Computed values

Re$_3$TlTe$_4$Cl$_2$ [#2]; r2SCAN+rVV10; energy of formation -0.48 eV/atom
Sc2Ti3Ni9In5 [C2]; r2SCAN; energy of formation -0.40 eV/atom
MoTlBr$_2$Cl$_4$ [#5]; r2SCAN+U+rVV10; energy of formation -0.98 eV/atom
calcium tantalum carbide (CaTa$_4$C$_5$) [#166]; r2SCAN; energy of formation -0.53 eV/atom
sodium titanium vanadium oxide (Na$_2$TiV$_2$O$_8$) [#12]; r2SCAN+rVV10; energy of formation -2.60 eV/atom
strontium magnesium fluoride (Sr$_2$MgF$_6$) [#139]; HSE06; energy of formation -3.87 eV/atom
protactinium nickel antimonide (Pa$_3$Ni$_3$Sb$_4$) [#220], without spin polarization; r2SCAN+rVV10; energy of formation -0.70 eV/atom
Cd2VTcO6 [P21/c]; r2SCAN+U; energy of formation -1.80 eV/atom
BaAg$_2$GeS$_4$ [#121]; HSE06; energy of formation -0.91 eV/atom
potassium iron fluoride (K$_2$FeF$_5$) [#62]; r2SCAN+U; energy of formation -2.92 eV/atom
Li2ZnCl4 [Fd-3m]; PBE; energy of formation -1.56 eV/atom
hafnium(IV) bromide [#13], without spin polarization; PBE; energy of formation -1.42 eV/atom; vs observed: HfBr4 (Pa-3): formation enthalpy -767.3 kJ/mol (298.15 K)
ZrSiH [#63]; PBE; energy of formation -0.52 eV/atom
intermetallic Ce$_2$Co$_3$Al [#166]; PBE; energy of formation -0.33 eV/atom
MnNaTe4Ti [Pm]; r2SCAN; energy of formation -0.75 eV/atom
magnesium bichromate [#5]; r2SCAN+U; energy of formation -1.93 eV/atom